DFT results

TASK predicts that interstitial O near the interface of nitrided SiO2 on Si(110) (9.4 Å into the Si from interface 2, bonded to 2 Si at charge 0) (remark: one site in one model; shallow levels aren't counted) has a thermodynamically stable charge state across the entire band gap of Si of 0.00 e.